First-principles data

Within r²SCAN, Zr₂SiGe₃ [C2] is found to have an avg. NN distance at the Zr site (10 neighbors) of 2.897 angstrom.